Calculated properties

SrZrO₃–YInO₃ heterointerface on a (001) SrZr₀.₂₅Sn₀.₇₅O₃ substrate
functional: a dielectric-dependent hybrid + SOC
remark: this method failed a lab check: barrier for electrons
conduction band step from SrZrO₃ to YInO₃: -0.497 eV

ZrS (001)/GaS (0001)
functional: r²SCAN+rVV10
shortest interatomic distance across the interface: 3.32 angstrom
interface dipole Δ: -0.588 eV

P2/c InNbO4(010) on I41/a CaWO4(112)
functional: r²SCAN+rVV10
work of separation W_sep: 0.861 J/m^2
shortest interatomic distance across the interface: 2.26 angstrom
interface dipole Δ: 0.0416 eV

NiB (010)/CaTe (100)
functional: r²SCAN+rVV10
remark: this method failed a lab check: work of separation
work of separation W_sep: 0.893 J/m^2

P63/mmc Zr2InN(0001) on I-42d AgInS2(101)
functional: r²SCAN+rVV10
shortest interatomic distance across the interface: 2.52 angstrom
interface dipole Δ: -0.493 eV

F-43m InAs(111)A on P63/mmc MoSe2(0001)
functional: r²SCAN+rVV10
work of separation W_sep: 0.353 J/m^2
shortest interatomic distance across the interface: 3.32 angstrom
interface dipole Δ: -0.0825 eV

monoclinic Al₆Y₄O₁₅ [C2/c]
functional: r2SCAN meta-GGA
computed E_gap: 4.71 eV

CoAl (100)/4H SiC (101̄0)
functional: r²SCAN+rVV10 with HSE06 band edges
remark: this method failed a lab check: a barrier's change between two metals on one substrate
electron injection barrier: 1.94 eV
hole injection barrier: 1.20 eV

hexagonal La (0001)/Zn₂SnO₄ (001) [spinel (100)]
functional: r²SCAN+rVV10
remark: this method failed a lab check: work of separation
work of separation W_sep: 2.18 J/m^2

ilmenite-type CaSnO₃ (0001)/rhombohedral Al₂O₃ (0001) heterojunction
functional: r²SCAN+rVV10 with HSE06 band edges
valence band step from Al₂O₃ to CaSnO₃: 0.220 eV
conduction band step from Al₂O₃ to CaSnO₃: -3.17 eV

AlGaAs₂ (112) [zincblende (110)]/NiFe₂O₄ (100) [spinel (110)] heterojunction
functional: r²SCAN+rVV10 with HSE06 band edges
valence band step from NiFe₂O₄ to AlGaAs₂: 1.23 eV
conduction band step from NiFe₂O₄ to AlGaAs₂: 0.468 eV

AlAsO₄ (011̄2)/rhombohedral Al₂O₃ (011̄2) heterojunction
functional: r²SCAN+rVV10 with HSE06 band edges
valence band step from Al₂O₃ to AlAsO₄: -0.482 eV
conduction band step from Al₂O₃ to AlAsO₄: -2.45 eV

TlInTe₂ (100)/KInTe₂ (100)
functional: r²SCAN+rVV10
work of separation W_sep: 0.617 J/m^2
shortest interatomic distance across the interface: 3.59 angstrom
interface dipole Δ: 0.359 eV

P63mc ZnO(10-10) on P42/nmc ZrO2(001)
functional: r²SCAN+rVV10
work of separation W_sep: 1.34 J/m^2
shortest interatomic distance across the interface: 1.95 angstrom
interface dipole Δ: -0.664 eV

Na (100)/Li₂AgSb (100)
functional: r²SCAN+rVV10
shortest interatomic distance across the interface: 2.81 angstrom
interface dipole Δ: -0.403 eV

I4/mmm Pt2Si(100) on P21/c TaON(111)
functional: r²SCAN+rVV10
remark: this method failed a lab check: work of separation
work of separation W_sep: 1.71 J/m^2

InGaAs₂ (100) [zincblende (110)]/MgTi₂O₅ (001)
functional: r²SCAN+rVV10
work of separation W_sep: 0.516 J/m^2
shortest interatomic distance across the interface: 2.24 angstrom
interface dipole Δ: 1.47 eV

Ho (101̄0)/NaCl (100)
functional: r²SCAN+rVV10
shortest interatomic distance across the interface: 2.89 angstrom
interface dipole Δ: 1.67 eV

NdGa₂ (101̄1)/Mg₂Si (111)
functional: r²SCAN+rVV10
remark: this method failed a lab check: work of separation
work of separation W_sep: 1.29 J/m^2

Fm-3m Rb2O(110) on Pnma Sb2S3(100)
functional: r²SCAN+rVV10 with HSE06 band edges
valence band step from Sb₂S₃ to Rb₂O: 0.974 eV
conduction band step from Sb₂S₃ to Rb₂O: 1.94 eV

ScBO₃ (101̄1)/InGaZnO₄ (112̄0)
functional: r²SCAN+rVV10
work of separation W_sep: 1.09 J/m^2
shortest interatomic distance across the interface: 1.98 angstrom
interface dipole Δ: 0.478 eV

NiSi₂ (111)/fcc Co (111)
functional: r²SCAN+rVV10
work of separation W_sep: 3.43 J/m^2
shortest interatomic distance across the interface: 2.13 angstrom
work function of NiSi₂ minus that of Co: -0.575 eV

ScRh₃ (100)/Bi₂GeO₅ (100)
functional: r²SCAN+rVV10
shortest interatomic distance across the interface: 2.02 angstrom
interface dipole Δ: -1.22 eV

Mg (0001)/ZnP₂ (001)
functional: r²SCAN+rVV10 with HSE06 band edges
remark: this method failed a lab check: a barrier's change between two metals on one substrate
electron injection barrier: 0.730 eV
hole injection barrier: 1.40 eV